Calculated properties

According to PBEsol ΔSCF on r2SCAN+rVV10 geometries, an I atom (bonded to Si of the surface) of reacted HfI4 (split into HfI3 (on O) and I (on Si)) on amorphous SiO2 bearing 4.1 silicon-bound CH3 groups per square nanometer (surface concentration Γ = 0.69 nm⁻²) (remark: its lab check passed, but had no case like this; one small patch, and a learned potential made the glass; other products may be lower) has an I 3d5/2 binding energy (referenced to the vacuum level of the adsorbate-free surface, calibrated to one measured line) of 624.95 eV.